{"compound": "interstitial Ir impurity in hydrogenated silicon nitride dielectric (amorphous SiN:H, [H] = 20 at.%)", "system": "charge state q = +2, electron chemical potential at midgap, average over the cells' most stable sites", "method": "PBEsol on r2SCAN geometries", "remark": "not checked against measurements; the glass is a bond-switching model; charge or spin leaves the guest in some cells; the glass settled further in some cells", "solution energy with respect to elemental bulk Ir [eV]": 3.88, "solution energy relative to an isolated Ir atom [eV]": -4.50}
{"compound": "layered hexagonal (held flat) AlN with Zn on 4.17% of the cation sites and Ti on 4.17% of the cation sites", "system": "stress-free, one quasi-random Al44Zn2Ti2N48 cell", "method": "HSE06 on r2SCAN+rVV10 geometries", "remark": "not checked against measurements", "energy above the wurtzite phase [meV per formula unit]": 198.6}
{"compound": "gaseous WO2H", "system": "name: hydridodioxotungsten", "method": "binary-encounter-Bethe (BEB) theory on Hartree-Fock orbitals with an ωB97M-V threshold", "remark": "not checked against measurements; Hartree-Fock's electronic state may differ from DFT's", "peak electron-impact total ionization cross section (TICS) [Å²]": 7.09, "E(σ_max) for electron-impact ionization [eV]": 88}
{"compound": "orthorhombic titanium disilicide", "space_group": "Cmcm", "system": "O atoms dispersed at random in the lattice interstices, defect-to-lattice-site ratio 3.0:100, frozen ions, orientationally averaged", "method": "r2SCAN + Kubo-Greenwood on PBEsol geometries", "remark": "not checked against measurements", "ρ_res [μΩ-cm]": 89.6, "residual electrical resistivity normalized by defect concentration [μΩ cm per % of sites]": 30}
{"compound": "pair of neutral S and Au atoms in vacuum", "system": "lowest-lying state found, measured from the free-atom dissociation limit", "method": "scalar-relativistic Hartree-Fock", "remark": "not checked against measurements", "interaction energy at a separation of 1.3 Å [eV]": 34.52, "interaction energy at a separation of 1.4 Å [eV]": 21.73, "interaction energy at a separation of 1.5 Å [eV]": 13.35, "interaction energy at a separation of 1.6 Å [eV]": 7.861, "interaction energy at a separation of 1.8 Å [eV]": 2.015, "interaction energy at a separation of 2 Å [eV]": -0.268}
{"compound": "the aqueous cleavage of the Si-O bond of SiF3-OAs(OH)2 (a cluster model of arsenic-doped oxide) by H3PO4", "system": "3 further explicit waters, etchant at 1 mol/L, associative path", "method": "LC-ωPBE-D3(BJ)/SMD//B3LYP-D4", "remark": "this method missed its lab check", "Gibbs energy of activation at 25 °C taken as the largest increase from the reactants or any preceding minimum [kJ/mol]": 43.4, "base-10 logarithm of the per-bond Eyring rate in s⁻¹ at 25 °C and an etchant concentration of 1 mol L⁻¹": 5.2}
{"compound": "amorphous In-Ga-Zn oxide (In:Ga:Zn = 4:2:3)", "system": "Zn atom (bonded to 5 O; to 4 O without the defect; 3.36 Å from the defect) at an O vacancy holding one H (charge +1; as H on metal; the missing O was bonded to 1 In, 1 Ga and 2 Zn; nearest metals Zn at 1.8 Å, Zn at 2.1 Å, In at 2.5 Å, Ga at 2.9 Å and Zn at 3.4 Å)", "method": "HSE06 on r2SCAN geometries", "remark": "such values missed their lab check; a learned potential made the glass", "nuclear quadrupole coupling constant C_Q of ⁶⁷Zn [MHz]": 43.6}
{"compound": "amorphous Ta₂O₅ surface with an OH density of 4.7 nm⁻²", "system": "reaction C5H13O3Si* + H* → C5H14O3Si at a full inhibitor layer of trimethoxy(propyl)silane (bound by Si(nPr)(OMe)3 + H* → SiC5H13O2* + CH4O; 1.6 per nm²), lateral cell area: 1.27 nm²", "method": "HSE06-D3(BJ)//r2SCAN+rVV10", "remark": "r2SCAN+rVV10 missed its lab check on layers' densities and losses; a higher saddle may lie on the way; one patch of a glass that a learned potential made; other bonds change too; the slab has a lower form", "energy barrier [eV]": 1.58}
{"compound": "gaseous Bi(SH)⁻", "system": "doublet, anion of: (sulfanyl)bismuth", "method": "ωB97X-D3(BJ)", "Bi–S distance [Å]": 2.550}
{"compound": "gas-phase reaction Ni(PMe3)2 → Ni(PMe3) + PMe3", "method": "a collision-limit estimate on PBE0-D3(BJ)", "remark": "not checked against measurements; a ground state's spin is unsure", "upper-bound log10 k(p→∞) at 200 °C, with k in s⁻¹": -1.2, "upper-bound log10 k(p→∞) at 300 °C, with k in s⁻¹": 2.3, "upper-bound log10 k(p→∞) at 400 °C, with k in s⁻¹": 4.7}
{"compound": "cluster of 2 Ag atoms on TiN(111) where the next N layer is replaced in full by NH", "system": "putative global minimum, unreacted with the surface", "method": "PBEsol", "remark": "the same calculation in r2SCAN+rVV10 missed its lab check; an idealized termination", "binding energy per atom relative to isolated adatoms (positive = bound) [eV]": 0.67, "binding energy of one atom to the rest of the adsorbed cluster, relative to an isolated adatom (positive if bound) [eV]": 1.33, "per-atom energy with the bulk metal as zero [eV]": 1.71, "binding energy per atom relative to free atoms (positive = bound) [eV]": 1.38}
{"compound": "elemental silicon-I", "system": "Mgᵢ center, q = +2, n_def = 1 × 10²⁰ cm⁻³, no scattering by free carriers", "method": "PBEsol (partly with r2SCAN force constants) + T-matrix and Boltzmann transport", "remark": "the same calculation in r2SCAN missed its lab check on dopants that give free carriers", "lattice thermal conductivity at 300 K with defect scattering from force-constant changes only (defect mass neglected) [W/(m·K)]": 103}
{"compound": "B1 MgO with 2 substitutional Be on the Mg sublattice per 16-formula-unit supercell", "system": "one quasi-random cell, (111) film at 0% biaxial strain, space group Cm, pseudocubic axes a ≤ b ≤ c, single domain at 0 K and fixed strain", "method": "LDA", "remark": "the same calculation in r2SCAN+rVV10 missed its lab check; r2SCAN+rVV10 misses the rise in permittivity seen in real (Be,Mg)O films", "mean static relative permittivity": 9.85, "through-thickness static relative permittivity": 9.58, "static dielectric tensor component εaa": 9.59, "static dielectric tensor component εbb": 9.60, "εc(0)": 10.4}
{"compound": "hydroxylated m-ZrO₂(1̄11) surface (4.5 bridging OH/nm²)", "system": "reaction O-H* + MoO2Cl2 → O-MoO2Cl* + HCl at a full inhibitor layer of butanal (bound by butanal + H* → C4H9O*; 3.0 per nm²), lateral cell area: 1.33 nm²", "method": "ωB97M-V//r2SCAN+rVV10", "remark": "not checked against measurements; other bonds change too", "reaction energy from the separated reactants to the separated products [eV]": -0.98}
{"compound": "interstitially incorporated Zn in amorphous Ti₃₇Al₂₇C₃₆", "system": "largest interstitial voids as initial sites, relaxed, arithmetic mean over sites", "method": "r2SCAN", "remark": "a learned potential made the glass", "magnetic moment of Zn at rest (not at a saddle point) [Bohr magnetons]": 0.0, "shortest interatomic distance from Zn after relaxation [Å]": 2.20}
{"compound": "In in place of Al at the 180° domain wall on (10-10) in wurtzite AlN", "system": "the zigzag inversion boundary IDB*, charge 0, one defect per 93 Å² of wall", "method": "r2SCAN+rVV10", "d_min(In) at the lowest-energy domain-wall site [Å]": 2.09, "Bader partial charge of the indium atom at its most favorable site at the domain wall [e]": 1.56, "shortest In bond length in the preferred domain [Å]": 2.09, "AIM charge of In (Bader partitioning) in the domain of lowest energy [e]": 1.56}
{"compound": "rock salt Al0.83Sc0.17N with Lu on 8.33% of the cation sites", "system": "stress-free, one quasi-random Al36Sc8Lu4N48 cell", "method": "PBEsol", "remark": "not checked against measurements", "a [Å]": 4.201}
{"compound": "an O vacancy in amorphous Ga-Zn oxide (Ga:Zn = 1:2)", "system": "156-atom sample no. 4, Fermi level at the conduction band minimum, against ½O2", "method": "HISS", "remark": "a learned potential made the glass; not checked against measurements; the highest saddle's energy is only estimated", "E_f + Em (lowest formation energy, long-range migration barrier), q = +2 [eV]": 5.87}
{"compound": "the reaction MoO2(acac)2* → MoO2(CH3C(O)CC(CH3)O)(acac)* + H* on Mo(110) precovered with 9.1 H per nm²", "system": "1.75 nm² cell, acac: acetylacetonate", "method": "harmonic transition-state theory on RPBE//rev-vdW-DF2", "remark": "may be too fast, as any rise to the separated fragments isn't counted", "log10 of the forward rate coefficient in s⁻¹ at 200 °C": 7.4, "log10 of the forward rate coefficient in s⁻¹ at 300 °C": 8.3, "log10 of the forward rate coefficient in s⁻¹ at 400 °C": 9.0, "log10 of the reactive sticking coefficient at 300 °C, neglecting site blocking by the layer": 0.0}
{"compound": "reaction Rh(cyclo[CH2CH2CHCHCH2CHCHCH])(Cp)* → Rh(Cp)* + cyclo[CH2CH2CHCHCH2CHCHCH]* on Rh(111)", "method": "r2SCAN+rVV10//rev-vdW-DF2", "remark": "this method puts whole depositions too far uphill; a bond is so stretched that an adsorbate may be little more than its pieces; the slab's lower magnetic state isn't used", "reaction energy for separately adsorbed reactants and products [eV]": -0.31}
{"compound": "oxidation of the Si–Ge bond in the SiGe cluster model Si(GeH₃)F₂-GeH₃ by HO₂⁻ in water", "system": "reactants plus 3 explicit H2O, etchant conc. 1 M, multistep oxidative route", "method": "LC-ωPBE-D3(BJ)/SMD//B3LYP-D4", "remark": "this method missed its lab check; another path, with a much lower barrier, may be taken instead; ωB97M-V's barriers for Ge and SiGe are far above those from measured etch rates", "Gibbs energy of activation at 25 °C taken as the largest increase from the reactants or any preceding minimum [kJ/mol]": 43.5, "base-10 logarithm of the per-bond Eyring rate in s⁻¹ at 25 °C and an etchant concentration of 1 mol L⁻¹": 5.2}
{"compound": "free-standing Hf₀.₅Zr₀.₅O₂ slab (parent phase: tetragonal P42/nmc, orientation: (001), cation layers: 2)", "system": "indexed on a 3.6 × 3.6 × 5.2 Å cell, Hf and Zr in alternate planes, in-plane lattice relaxed, with areas as cut, bare, held to its symmetry", "method": "r2SCAN+rVV10", "remark": "not checked against measurements; keeps its phase only while its symmetry is held", "layer-averaged bond length for cation layer 1 (layer 1 outermost, both faces averaged) [Å]": 2.049}
{"compound": "gas-phase dissociative ionization e⁻ + Rh(PMe3) → Rh + PMe3⁺ + 2 e⁻", "method": "PBE0-D3(BJ)//ωB97X-D3(BJ)", "remark": "not checked against measurements; a ground state's spin is unsure; an atom's spin-orbit lowering may be too small", "Eth (thermochemical, 0 K) [eV]": 9.73}
{"compound": "tetragonal tungsten silicide", "space_group": "I4/mmm", "system": "C11b structure, equibiaxial tension in the (100) plane, out-of-plane stress relaxed", "method": "PBEsol", "average in-plane true stress at 0.8% biaxial strain [GPa]": 4.23, "average in-plane true stress at 2% biaxial strain [GPa]": 9.96, "average in-plane true stress at 4% biaxial strain [GPa]": 17.8, "average in-plane true stress at 6% biaxial strain [GPa]": 23.6, "average in-plane true stress at 8% biaxial strain [GPa]": 27.8}
{"compound": "an isolated pair of neutral He and Ir atoms", "system": "lowest electronic state found, head-on collision, by centre-of-mass energy", "method": "scalar-relativistic MP2", "remark": "not checked against measurements", "r_min(E = 300 eV) [Å]": 0.4737, "r_min(E = 1000 eV) [Å]": 0.3012, "r_min(E = 3000 eV) [Å]": 0.1847}
{"compound": "gas-phase ligand exchange MoH2Cp2 + AlCl3 → MoHCp2Cl + AlHCl2", "method": "PW6B95-D3(BJ)//ωB97X-D3(BJ)", "remark": "not checked against measurements", "298 K reaction enthalpy [kJ/mol]": 79.1}
{"compound": "amorphous oxide of In and Zn in the atomic ratio 5:1", "system": "O atom (bonded to 3 In and 1 Zn at 2.15 to 2.24 Å), sample 1, generated by quenching, no defect introduced", "method": "r2SCAN", "remark": "such values missed their lab check; a learned potential made the glass", "NQCC C_Q for ¹⁷O [MHz]": 2.06, "ηQ": 0.70}
{"compound": "coherent epitaxial Hf layer on clean ZrN(100)", "method": "rev-vdW-DF2", "remark": "the same calculation in r2SCAN+rVV10 missed its lab check on wetting", "differential formation energy per atom of monolayer 1, unstrained bulk metal reference (wetting if negative) [eV]": 0.26, "energy per atom to add ML 2, referenced to strain-free bulk metal [eV]": -0.21, "energy per atom to add ML 3, referenced to strain-free bulk metal [eV]": 0.09, "areal energy cost of depositing the first monolayer from the bulk metal (negative if favorable) [J/m^2]": 0.39, "per-atom atomization energy of the first adsorbed monolayer, to free atoms and the bare substrate [eV]": 6.22}
{"compound": "amorphous WO₃ slab with a surface OH density of 4.1 per nm², modeling the native oxide on tungsten", "system": "tetraisopropoxohafnium adsorbed, lateral cell area: 1.46 nm²", "method": "ωB97M-V//r2SCAN+rVV10", "remark": "not checked against measurements; one patch of a glass that a learned potential made", "adsorption energy for molecular (undissociated) adsorption, negative if favourable [eV]": -2.44}
{"compound": "w-GaN:Sc with Sc at 29.2% of cation sites", "system": "relaxed lattice parameters and positions (zero stress), one Ga₃₄Sc₁₄N₄₈ SQS, no configurational averaging", "method": "PBEsol", "remark": "not checked against measurements", "c-axis longitudinal acoustic velocity with piezoelectric stiffening [km s⁻¹]": 7.09}
{"compound": "a-HfO₂ (initially 6.7 OH/nm²) with 6.7 OH/nm² replaced by F", "system": "removal of one surface atom as HfF4(g), lateral cell area of 1.20 nm²", "method": "HSE06//r2SCAN+rVV10", "remark": "not checked against measurements; a rebuilt layer, which a real surface needn't reach; an upper bound; one patch of a glass that a learned potential made", "minimum removal energy over the sites sampled, any ligands coming from the surface [eV]": 5.35}
{"compound": "B3 aluminium arsenide", "system": "B_Al center, N_defect = 1E+20 cm-3, zero defect charge", "method": "r2SCAN + T-matrix and Boltzmann transport", "remark": "this method missed its lab check", "mean phonon-defect scattering rate at 0.5 THz (force-constant perturbation only) [ns⁻¹]": 0.0060, "mean phonon-defect scattering rate at 1 THz (force-constant perturbation only) [ns⁻¹]": 0.11, "mean phonon-defect scattering rate at 1.5 THz (force-constant perturbation only) [ns⁻¹]": 0.73, "mean phonon-defect scattering rate at 2 THz (force-constant perturbation only) [ns⁻¹]": 3.8, "mean phonon-defect scattering rate at 3 THz (force-constant perturbation only) [ns⁻¹]": 38, "mean phonon-defect scattering rate at 4 THz (force-constant perturbation only) [ns⁻¹]": 67}